Computed values

[r2SCAN on r2SCAN+rVV10 geometries] clean anatase TiO2(101), Cl atom (bonded to Al, and to Ti of the surface) of intact adsorbed AlMe2Cl, surface coverage 0.86 nm⁻²: ground-state partial charge on Cl from Bader analysis = -0.77 e, Cl Bader charge (core-hole state, incl. hole charge) = -0.01 e, gain in QTAIM electron population of the adsorbate due to the core hole (exaggerates the charge transfer) = 0.18
[r2SCAN on r2SCAN+rVV10 geometries] clean (10-10)-oriented GaN surface, Cl atom (in Cl4Si2; bonded to Si; one of 2 alike) of reacted Si2Cl6 (split into Cl4Si2 (on Ga and N) and 2 × Cl (on Ga)), surface coverage 1.01 nm⁻² (remark: other products may be lower): ground-state partial charge on Cl from Bader analysis = -0.72 e, Cl Bader charge (core-hole state, incl. hole charge) = 0.02 e, gain in QTAIM electron population of the adsorbate due to the core hole (exaggerates the charge transfer) = 0.25, range (max − min) of Cl 2p3/2 shifts over like atoms in the initial-state approximation = 0.11 eV
[r2SCAN on r2SCAN+rVV10 geometries] amorphous HfO2 with 6.7 F per nm², Cl atom (bonded to Al, and to Hf of the surface; one of 2 alike) of intact adsorbed AlCl3, coverage 0.84 per nm² (remark: one small patch, and a learned potential made the glass; the surface is metastable, as it has a lower form): ground-state partial charge on Cl from Bader analysis = -0.75 e, Cl Bader charge (core-hole state, incl. hole charge) = 0.03 e, gain in QTAIM electron population of the adsorbate due to the core hole (exaggerates the charge transfer) = 0.14
[r2SCAN on r2SCAN+rVV10 geometries] W(110) (clean surface), Cl atom (in Cl4W; bonded to W, and to 2 W of the surface) of reacted WCl6 (split into Cl4W (on W) and 2 × Cl (on W)), surface coverage 0.88 nm⁻² (remark: other products may be lower): ground-state partial charge on Cl from Bader analysis = -0.62 e, Cl Bader charge (core-hole state, incl. hole charge) = -0.10 e, gain in QTAIM electron population of the adsorbate due to the core hole (exaggerates the charge transfer) = 0.64